When an In–Fe defect pair (In_Si–Fe_i) in Si (charge +1, spin 2, about Cs symmetry, nucleus: Si with 4 Si at 2.36 to 2.41 Å and 1 Fe at 2.83 Å, 2.83 Å from the atom with the most spin) is calculated with PBEsol on HSE06 geometries (remark: another electronic state than HSE06's; not a gapped ground state in this method), the Voronoi atomic spin population ρ is 0.002 electrons.
When F at the C position (F_C) in 3C-CSi (3C polytype, charge +2, spin 1/2, about C3v symmetry, nucleus: C with 4 Si at 1.87 to 1.89 Å, 4.53 Å from the atom with the most spin, mean of 3 alike) is calculated with r²SCAN on HSE06 geometries (remark: probably depends on the cell's size), the Voronoi atomic spin population ρ is 0.005 electrons.
We ran PBEsol on HSE06 geometries on C at an interstitial site (C_i) in monoclinic HfO2 (charge -1, spin 1/2, about C1 symmetry, nucleus: Hf with 7 O at 2.11 to 2.31 Å and 1 C at 2.17 Å, 2.17 Å from the atom with the most spin) (remark: this charge is never the stable one) and found that its Voronoi atomic spin population ρ is 0.028 electrons.